{"compound": "ZrTiTe₄", "space_group": "#10", "system": "neutral Zr_Ti, 24-atom cell, from the pure elements", "method": "TM", "remark": "doubtful: it includes the strain energy of another functional's geometry", "formation energy [eV]": -0.65}
{"compound": "YHf₂Zr₃N₆", "space_group": "#2", "system": "neutral V_Zr (site 2 of 2), 36-atom cell, from the pure elements", "method": "MACE-MPA-0 (machine-learned potential)", "formation energy [eV]": 2.56}
{"compound": "Hf₆Zr₂Mn", "space_group": "#189", "system": "neutral V_Hf (14-fold site), 27-atom cell, from the pure elements", "method": "r2SCAN", "formation energy [eV]": 2.69}
{"compound": "Ge₃Si₂", "space_group": "#119", "system": "neutral V_Ge (site 4 of 4), 30-atom cell, Ge-rich", "method": "PBEsol", "formation energy [eV]": 3.41}
{"compound": "Zr₄RhCo", "space_group": "#97", "system": "neutral Bᵢ, 24-atom cell, from the pure elements", "method": "PET-OMat-S (machine-learned potential)", "formation energy [eV]": -0.01}
{"compound": "KAlSiO₄", "space_group": "#82", "system": "neutral Siᵢ, 28-atom cell, from the pure elements", "method": "PET-OMat-S+D3(BJ) (machine-learned potential)", "formation energy [eV]": 4.45}
{"compound": "MnPdP", "space_group": "P4/nmm", "system": "neutral Pd vacancy, 24-atom cell, from the pure elements", "method": "LAK", "remark": "doubtful: it includes the strain energy of another functional's geometry", "formation energy [eV]": 0.73}
{"compound": "G-phase Ti₆Ni₇Al₁₆", "system": "neutral V_Ni (site 1 of 2), 29-atom cell, from the pure elements", "method": "BEEF-vdW", "formation energy [eV]": 1.68}